PET-OMat-S (machine-learned potential) gives CaZn3S2Se2 [Amm2] a ΔH_f of -0.97 eV/atom.
DFT (r2SCAN) predicts that Cs3RbAs4H4 [P1] has a ΔH_f of -0.41 eV/atom.
rev-vdW-DF2 gives KNaYScSe4 [P2/m] a ΔH_f of -1.72 eV/atom.
WC predicts that AgGaGeSe4 [I-4] has a ΔH_f of -0.35 eV/atom.
DFT (r2SCAN) gives HfTa2WO10 [P4mm] a ΔH_f of -2.88 eV/atom.
hybrid DFT (HSE06) predicts that W3Nb2MoRu3Ni3 [P-1] has a ΔH_f of -0.03 eV/atom.
r2SCAN+D3(BJ) gives Mo4Se5STe2 [P1] a ΔH_f of -0.66 eV/atom.
DFT (r2SCAN) predicts that Lu2RhNi3 [R-3m] has a ΔH_f of -0.57 eV/atom.
vdW-DF3-opt1 gives MgYAlSi2 [P3m1] a ΔH_f of -0.41 eV/atom.
DFT-PBEsol predicts that Li3RhO4 [Cmmm] (remark: not the ground state) has a ΔH_f of -1.50 eV/atom.
DFT (LDA) gives RbScHgBr6 [P312] (remark: doubtful: it includes the strain energy of another functional's geometry) a ΔH_f of -1.59 eV/atom.
hybrid DFT (HSE06) gives MgLu2RhO6 [R-3] a ΔH_f of -2.55 eV/atom.
PET-OMat-S (machine-learned potential) gives CoPt3Al4 [R3] a ΔH_f of -0.89 eV/atom.
DFT (r2SCAN) gives Ti2Ir3RhSn2 [C222] a ΔH_f of -0.69 eV/atom.
DFT (LDA) predicts that LiNaZnS2 [C2/c] (remark: doubtful: it includes the strain energy of another functional's geometry) has a ΔH_f of -1.07 eV/atom.
DFT-PBEsol predicts that LaRu2Al2 [I4/mmm] has a ΔH_f of -0.39 eV/atom.
DFT (r2SCAN) gives CaAl2Te4 [P4/nbm] a ΔH_f of -0.94 eV/atom.
DFT (r2SCAN) predicts that Cu3VS2Te2 [Cmm2] has a ΔH_f of -0.52 eV/atom.
vdW-DF2 predicts that TiPtCu [P4/nmm] has a ΔH_f of -0.59 eV/atom.
vdW-DF-C09 predicts that HgZn4S3Te2 [Imm2] has a ΔH_f of -0.52 eV/atom.
SCAN+rVV10 gives Heusler InLaAg2 a ΔH_f of -0.43 eV/atom.
PET-OMat-S+D3(BJ) (machine-learned potential) gives Cd2HgS2Te [Imm2] a ΔH_f of -0.43 eV/atom.
DFT-PBEsol gives TaSiC2 [R3m] a ΔH_f of 0.09 eV/atom.
hybrid DFT (HSE06) predicts that Li2BiIO6 [Fm-3m] (remark: doubtful: two programs disagree under PBEsol) has a ΔH_f of -0.88 eV/atom.